Simulation summary

| crystal | case | theory | remark | half the slab's total excess 2D stress along the 7.17 Å lattice vector (tensile positive) [N/m] | surface excess stress per side of the slab, at right angles to the 7.17 Å cell axis (negative if compressive) [N/m] | absolute excess shear stress per surface along the 7.17 Å lattice vector [N/m] |
|---|---|---|---|---|---|---|
| Pca2_1 ZrO$_{2}$ (111) slab in vacuum (5 cation layers) | polar axis c, with 2 × (OH⁻ added on the positive face and H⁺ added on the negative face) per 46 Å² cell | r2SCAN+rVV10 | not checked against measurements; includes the effect of the field from its faces' net charge | 3.55 | 3.04 | 0.90 |